Calculated properties

Crystal  Symmetry  Case  Functional  Average DOS within approximately ±0.4 eV of the Fermi level [states/eV per atom]
La4IrO7  C2/m  -4.5% uniaxial strain along [010], other dimensions held  BEEF-vdW  0.126
Sn5S6  R-3m  -  rev-vdW-DF2  0.424
Sc4SiPS2  Cccm  -  DFT (r2SCAN)  0.238
Sr4Ni3AuIn4  Pm  -  DFT (r2SCAN)  0.589